We ran PBEsol on randomly placed Sn atoms on Mo sites in Mo (space group Im-3m) (3.0 per 100 lattice sites) and found that its typical Sn–Sn nearest-neighbor distance is 5.31 Å, its typical distance d(Sn–Mo) to the closest Mo atom is 2.77 Å and its typical Mo–Mo nearest-neighbor distance is 2.68 Å.